Q: What does r2SCAN meta-GGA give for sodium tetrafluoroaurate (NaAuF₄) [I4/mcm]?
A: The specific heat at constant volume at 298 K is 0.431 J/g·K.

Task: estimate the r2SCAN meta-GGA result for BaSrZnN2 [I4mm].
Answer: specific heat at constant volume at 298 K 0.344 J/g·K

Task: estimate the r2SCAN meta-GGA result for BaSrBi₂O₆ [P2₁].
Answer: specific heat at constant volume at 298 K 0.295 J/g·K

Task: estimate the r²SCAN+rVV10 result for cesium uranyl bromide (Cs₂UO₂Br₄) [P2₁/c].
Answer: specific heat at constant volume at 298 K 0.242 J/g·K

Q: What does r2SCAN meta-GGA give for Al₃O₄F [Cc]?
A: The specific heat at constant volume at 298 K is 0.795 J/g·K.

Q: What does r²SCAN+rVV10 give for CuAsS₂ [Pnma]?
A: The specific heat at constant volume at 298 K is 0.450 J/g·K.

Q: What does r2SCAN meta-GGA give for MgHfIrAl [F4̄3m]?
A: The specific heat at constant volume at 298 K is 0.215 J/g·K.

Task: estimate the r2SCAN meta-GGA result for BiB₂O₄(OH) [P3₁].
Answer: specific heat at constant volume at 298 K 0.394 J/g·K